In5P2Sb3 (space group I-4m2) by DFT-PBEsol => lowest zone-center optical phonon frequency (negative if imaginary) 32.23 cm^-1, direction-averaged lattice contribution to the thermal conductivity at 300 K 7.804 W/m·K, basal-plane (⊥ c) lattice thermal conductivity at T = 300 K 8.931 W/m·K, isotropic average of the lattice thermal conductivity tensor at 300 K in the absence of isotopic disorder 7.830 W/m·K
Mn2OsSn (space group F-43m), on the lattice of Mn2FeSn by DFT-PBEsol (remark: doubtful) => lowest zone-center optical phonon frequency (negative if imaginary) 223.6 cm^-1
AuBr3Cs2Rb2 (space group #65) by BEEF-vdW => mean atomic volume 49 Å³/atom
rocksalt CaO (space group #225), -0.8% uniaxial strain along [110] by rev-vdW-DF2 => strain-induced change in total energy 0.540 meV atom⁻¹, tension-positive uniaxial stress -1.549 GPa